DFT results

Q: What does PBE+D3(BJ) give for a two-dimensional structure of AsBi3Se6 (Cm) (N = 2 layers) (remark: doubtful)?
A: The ionization potential (IP) is 5.54 eV.

Task: estimate the WC result for the (11-20) facet of C2GePb3 (P3m1) (film thickness 5.9 Å).
Answer: ionization potential (IP) 4.03 eV

Q: What does r2SCAN give for the (10-10) surface of Ge3Si (P63mc) (7.0 Å film, hydrogen-capped)?
A: The ionization potential (IP) is 4.75 eV.

Task: estimate the rev-vdW-DF2 result for a two-dimensional structure of Cl2NiO8 (R-3) (thickness 1 layer).
Answer: ionization potential (IP) 8.11 eV

Q: What does PBE0@PBE give for a (11-20) thin film of AlAs2Ga (≈10-Å-thick layer, film plane {110} in the underlying cubic frame, outermost As exchanged for P)?
A: The ionization potential (IP) is 6.02 eV.

Task: estimate the PBE0@PBE result for the (11-20) surface of BaCaF4 (R-3m) (4.1 Å film).
Answer: ionization potential (IP) 9.04 eV

Q: What does PBE+D3 give for the (001) surface of monoclinic GaAlO3 (C2/m) (16.5 Å film)?
A: The ionization potential (IP) is 6.82 eV.

Task: estimate the PW91 result for the (110) facet of thortveitite-type O7V2Zn2 (film thickness 10.1 Å).
Answer: ionization potential (IP) 7.29 eV

Task: estimate the PBE+D3 result for the (001) surface of Sn2GeSi (C2/m) (22.5 Å film, hydrogen-capped).
Answer: ionization potential (IP) 4.29 eV

Q: What does PBEsol give for the (010) facet of ferroelectric orthorhombic HfO2 (film thickness 15.0 Å)?
A: The ionization potential (IP) is 7.11 eV.

Task: estimate the PBEsol result for the (010) surface of Cd3S2Se (Imm2) (12.6 Å film).
Answer: ionization potential (IP) 5.77 eV

Q: What does RPBE give for the (100) facet of CdHgTe3Zn (Imm2) (film thickness 4.5 Å)?
A: The ionization potential (IP) is 5.05 eV.